Computed values

| crystal | system | theory | remark | log10 of the uptake selectivity for Mo(110) over HfO₂ (ratio of rates) at 250 °C | log10 of the uptake selectivity for Mo(110) over HfO₂ (ratio of rates) at 400 °C | log10 of the uptake selectivity for Mo(110) over HfO₂ (ratio of rates) at 550 °C |
|---|---|---|---|---|---|---|
| clean (110) surface of molybdenum in comparison with amorphous HfO₂ bearing 6.7 OH per square nanometer | initial uptake of MoCl5 after the inhibitor 3-hexyne (100 Pa; a layer with a one-molecule gap in each cell wherever it stays), 10 Pa precursor partial pressure | transition-state theory on optB88-vdW//r²SCAN+rVV10 (no better than guessing on published processes) | r2SCAN+rVV10 missed its lab check on sticking probabilities; first steps on ideal surfaces, not a film's selectivity; one patch of a glass that a learned potential made; this approach missed its lab check on selectivity; uptake on HfO2 may be too high; uptake on Mo(110) may be too high | 0.0 | 0.0 | 0.0 |